Computed values

Crystal	Space group	Functional	Magnetic polarization J [T]	Spin polarization ratio at the Fermi level [%]
CrNi6Al	P4/mmm	r2SCAN	0.18	82